Crystal & System & Theory & Remark & Result \\
\hline
amorphous InGaZnO4 (cooled at 270 K/ps) & O atom (of a hydroxyl; neighbours Ga at 1.86 Å (which has 4 O); H at 0.974 Å; 0.97 Å from the defect) at interstitial H (charge -1; as a hydroxyl; nearest metals Ga at 2.2 Å, Ga at 2.3 Å, Ga at 2.6 Å, Zn at 2.7 Å and Ga at 2.8 Å) & LAK on r²SCAN geometries & such values missed their lab check; a learned potential made the glass; metals trap two of the electrons, and in HSE06 such forms are almost never as stable as charge +1; includes a lasting rearrangement of the glass; the sign means little, as η is near 1 & quadrupole coupling C_Q of ¹⁷O -6.40 MHz; field-gradient asymmetry η 0.83 \\
amorphous In-Ga oxide (In:Ga = 1:5) & O atom (bonded to 2 Ga; to 3 Ga without the defect; 2.82 Å from the defect) at interstitial H (charge -1; as a hydroxyl; nearest metals Ga at 2.5 Å, In at 2.6 Å, Ga at 2.7 Å, Ga at 3.0 Å and Ga at 3.1 Å) & r2SCAN meta-GGA & such values missed their lab check; a learned potential made the glass; metals trap two of the electrons, and in HSE06 such forms are almost never as stable as charge +1 & quadrupole coupling C_Q of ¹⁷O -4.98 MHz; field-gradient asymmetry η 0.81 \\
In$_{2}$O$_{3}$ with an amorphous structure & O atom (bonded to 3 In at 2.09 to 2.15 Å), defect-free, quenched sample 3 & HSE06 on r²SCAN geometries & such values missed their lab check; a learned potential made the glass & quadrupole coupling C_Q of ¹⁷O 5.21 MHz \\
amorphous phase of In-Ga-Zn-O with 1:1:2 cation stoichiometry & O atom (bonded to 1 In and 3 Zn; 3.97 Å from the defect) at interstitial H (charge -1; as H on metal; nearest metals In at 1.8 Å, In at 1.9 Å, Zn at 2.2 Å, Zn at 2.9 Å and Zn at 3.2 Å) & LAK on r²SCAN geometries & such values missed their lab check; a learned potential made the glass; usually not the lowest form at this charge; includes a lasting rearrangement of the glass & quadrupole coupling C_Q of ¹⁷O 4.02 MHz \\